Computed values

aminated monoclinic HfO2(001), with 3.8 bridging NH2 and 3.8 bridging OH per nm², F atom (bonded to 2 Hf of the surface) of reacted MoF6 (split into F5Mo (on O) and F (on Hf)), coverage 0.95 per nm² by r2SCAN+rVV10 (remark: the surface is metastable, as it has a lower form; other products may be lower) => shortest F–Hf_surf bond distance 2.10 angstrom, d_max(F–Hf) to the surface 2.15 angstrom, vertical distance above the highest heavy atom of the adsorbate-free surface -1.0 angstrom